| Crystal | System | Method | Remark | Result |
|---|---|---|---|---|
| substrate-free Hf0.5Zr0.5O2 film 8 cation layers thick, cut parallel to the (110) plane of the monoclinic P21/c crystal | alternating Hf/Zr planes, (1×2) surface cell, no adsorbates | r²SCAN+rVV10 | not checked against measurements | d_1,2 (cation layers numbered from the higher-E_vac surface) 1.258 Å; d_2,3 (cation layers numbered from the higher-E_vac surface) 2.268 Å; d_3,4 (cation layers numbered from the higher-E_vac surface) 1.432 Å; d_4,5 (cation layers numbered from the higher-E_vac surface) 2.176 Å; d_5,6 (cation layers numbered from the higher-E_vac surface) 1.431 Å; d_6,7 (cation layers numbered from the higher-E_vac surface) 2.265 Å |
| a free-standing (-101) film of 8 cation layers cut from monoclinic (P21/c) HfO2 | with 1 × (O replaced by NH) on each face per 35 Å² cell | r²SCAN+rVV10 | not checked against measurements | interlayer spacing between cation layers 1 and 2 (numbered from the surface, averaged over both faces) 1.801 Å; interlayer spacing between cation layers 2 and 3 (numbered from the surface, averaged over both faces) 1.969 Å; interlayer spacing between cation layers 3 and 4 (numbered from the surface, averaged over both faces) 1.982 Å; interlayer spacing between cation layers 4 and 5 (numbered from the surface, averaged over both faces) 1.950 Å |
| a free-standing (210) film of 8 cation layers cut from antipolar orthorhombic (Pbca) ZrO2 | indexed on a 10.1 × 5.3 × 5.1 Å cell, bare | r²SCAN+rVV10 | not checked against measurements | interlayer spacing between cation layers 1 and 2 (numbered from the surface, averaged over both faces) 1.292 Å; interlayer spacing between cation layers 2 and 3 (numbered from the surface, averaged over both faces) 2.244 Å; interlayer spacing between cation layers 3 and 4 (numbered from the surface, averaged over both faces) 1.484 Å; interlayer spacing between cation layers 4 and 5 (numbered from the surface, averaged over both faces) 2.133 Å |
| 6-cation-layer brookite TiO2(001) slab in vacuum | indexed with a = 9.2 Å, b = 5.4 Å, c = 5.1 Å, coverage of 2 NH3 per 50 Å² on each surface | r²SCAN+rVV10 | not checked against measurements | interlayer spacing between cation layers 1 and 2 (numbered from the surface, averaged over both faces) 2.551 Å; interlayer spacing between cation layers 2 and 3 (numbered from the surface, averaged over both faces) 2.570 Å; interlayer spacing between cation layers 3 and 4 (numbered from the surface, averaged over both faces) 2.545 Å |